DFT results

Ba2TaVN6 (space group Amm2, #38) by BEEF-vdW (remark: doubtful: the cell and its end members may not have kept one structure) => mixing energy relative to BaVN3 and BaTaN3 in the Cmcm structure 12.15 meV atom⁻¹